DFT results

When a copper substitutional on yttrium in cubic Y2O3 (charge +1, spin 1/2, on the Y site with 6 O at a mean 2.28 Å, about C1 symmetry, nucleus: Y with 6 O at 2.21 to 2.37 Å, 2.37 Å from the atom with the most spin) is calculated with DD-PBE0 on HSE06 geometries (remark: hardly checked against measurements for such a metal; the isotropic part lacks core polarization), the isotropic hyperfine constant a of yttrium-89 is 5.03 MHz and the axial component b of the ⁸⁹Y hyperfine tensor (where A∥ = a + 2b) is 0.21 MHz.